H2(ads) on O-precovered Ru(10-15) with an O areal density of 8.9 × 10^14 cm⁻², 1.35 nm² cell | optB88-vdW//rev-vdW-DF2 (remark: the same calculation in rev-vdW-DF2 missed its lab check on clean surfaces; it may split as it lands; the search may have missed a lower arrangement of the layer) | E_ads − E_ads(clean surface), positive if weaker 0.37 eV
isolated neutral Ca–Bi diatomic system, lowest electronic state found, head-on collision, by centre-of-mass energy | scalar-relativistic PBE0 (remark: not checked against measurements; lacks spin-orbit coupling, which matters here) | distance of closest approach at 1 eV 2.283 Å | distance of closest approach at 3 eV 2.099 Å | distance of closest approach at 10 eV 1.810 Å | distance of closest approach at 30 eV 1.514 Å | distance of closest approach at 100 eV 1.187 Å
the gas-phase dissociative ionization e⁻ + AlMe2(vinyl) → AlMe2⁺ + C2H3 + 2 e⁻ | r²SCAN-D4//ωB97X-D3(BJ) (remark: not checked against measurements) | thermochemical reaction threshold ΔE(0 K) 9.88 eV
OH-terminated amorphous HfO2 (6.7 OH nm⁻²), surface O atom (bonded to H and Hf, and to Sn of the adsorbate; donating an H bond to O; level with the adsorbate-free surface's top heavy atom) beside intact adsorbed Sn(NMe2)4, coverage 0.84 per nm² | r²SCAN on r²SCAN+rVV10 geometries (remark: one small patch, and a learned potential made the glass; at best metastable, as a reacted form is lower; a bond of the surface opens) | ground-state Bader charge of O -1.33 e | Bader charge on O in the core-hole state, including the charge of the hole -0.82 e
GaAs (F-43m) at a substitutional C doping level of 8.1×10²⁰ cm⁻³ (As-site dopant fraction x = 3.7%), periodic array of neutral dopants, at the undoped r2SCAN lattice, no spin-orbit coupling | r²SCAN (remark: the same calculation in HSE06 missed its lab check) | calculated hole-induced band gap change in the pristine host (jellium model, equal carrier density) 0.007 eV | blue shift of the absorption edge of the undoped host at the same hole concentration in jellium 0.477 eV | conductivity effective mass of the undoped host with an equal hole concentration in jellium 0.415 m0 | unscreened free-carrier plasma energy of the dopant-free host under p-type jellium doping to the same carrier concentration 1.64 eV
amorphous SiO2 surface with an OH density of 4.1 nm⁻², reaction C4H10O3P* + H2O → BuPO3H2 + OH* at a full inhibitor layer of butylphosphonic acid (bound by BuPO3H2 + OH* → PC4H10O3* + H2O; 3.4 per nm²), 1.45 nm² cell, gas at 10 Pa | transition-state theory on ωB97M-V//r²SCAN+rVV10 (remark: r2SCAN+rVV10 missed its lab check on layers' densities and losses; one patch of a glass that a learned potential made; the slab has a lower form) | Arrhenius desorption energy E_des of the gaseous product, T = 250 °C 1.09 eV | base-10 logarithm of the product desorption rate constant in s⁻¹ at 250 °C 9.3
low-density amorphous InGaZnO4 (4.75 g/cm³), Zn atom (neighbours O at 1.84, 1.86 and 1.89 Å; nearest metal Zn at 2.71 Å; 2.8 Å from the defect) at an O vacancy (charge +2; the missing O was bonded to 1 Ga and 2 Zn; nearest metals Ga at 2.5 Å, Zn at 2.8 Å, Zn at 2.9 Å, In at 3.0 Å and Ga at 3.7 Å) | r²SCAN (remark: such values missed their lab check; a learned potential made the glass) | nuclear quadrupole coupling constant C_Q of ⁶⁷Zn 57.5 MHz | electric field gradient asymmetry parameter 0.19
a-Al2O3-coated a-InGaZn4O7, Zn atom (bonded to 5 O at 1.96 to 2.25 Å; 2.4 Å into the amorphous InGaZn4O7 from the interface) in a stack | PBEsol ΔSCF on HSE06 geometries (remark: atoms' shifts narrowly missed their lab check; one small model of the interface) | Zn 2p core-level shift with respect to the mean binding energy in the a-InGaZn4O7 interior -0.22 eV | initial-state Zn 2p core-level shift with respect to the average line position inside the a-InGaZn4O7 -0.29 eV | core-hole screening contribution to the Zn 2p shift with respect to the average line in the interior of the amorphous InGaZn4O7 0.07 eV
an adlayer of SiH on Co/Si-terminated CoSi(100), 1.17 nm² cell | RPBE//rev-vdW-DF2 (remark: not checked against measurements; at best metastable in rev-vdW-DF2) | mean energy of formation per adsorbate from SiH4(g) and H2(g) at 11.1 per nm² -0.21 eV
surface dissociation step H2O* + * → OH* + H* on Al/Sc-terminated Al3Sc(111) | harmonic transition-state theory on rev-vdW-DF2 (remark: this method missed its lab check on barriers) | log10 of the forward rate coefficient in s⁻¹ at 200 °C 6.7 | log10 of the forward rate coefficient in s⁻¹ at 300 °C 7.6 | log10 of the forward rate coefficient in s⁻¹ at 400 °C 8.3 | log10 kb (s⁻¹ per site, unit coverages) at 300 °C -2.2 | log10 of the reactive sticking coefficient at 300 °C -0.9
amorphous SiO2 with one OH group per six Si atoms (Si36O75H6 model), reaction Si-O + HF → Si-F + H-O of one molecule with one Si-O bond, at one 1.64 Å bond picked for a low transition state, with the attacked Si bonded to 4 O, and the leaving O to 2 Si at an angle of 120° to the bond, with the molecule beside it, before it reacts | r²SCAN+rVV10 (remark: the glass is a bond-switching model) | Si–O distance for the scissile bond (attacked to departing atom) 1.63 Å | interatomic distance from the attacked Si center to the F of the reacting molecule 3.65 Å | distance of the transferred hydrogen atom from the molecule's fluorine atom 0.96 Å | separation between the departing oxygen and the hydrogen being transferred 3.22 Å
reaction chd* → cyclo[CH2CHCHCHCHCH]* + H* on Si-terminated TiSi(210) (axes b < c < a), chd: 1,3-cyclohexadiene | optB88-vdW//rev-vdW-DF2 (remark: the same calculation in rev-vdW-DF2 missed its lab check) | forward activation barrier from the adsorbed reactant 0.64 eV | transition-state energy relative to the gas-phase reactant -0.54 eV